| Formula | System | Method | Remark | Absolute electrostatic potential energy difference between the vacuum regions on either side of the slab [eV] |
|---|---|---|---|---|
| unsupported (001) nanosheet comprising 6 cationic layers of t-HfO2 (P42/nmc) | indexed on a 3.6 × 3.6 × 5.2 Å cell, with 1 HCl taken up on each face per 25 Å² cell | r2SCAN+rVV10 | not checked against measurements; the film left that phase as it relaxed, and what it became depends on the search; sensitive to the arrangement of H | 0.23 |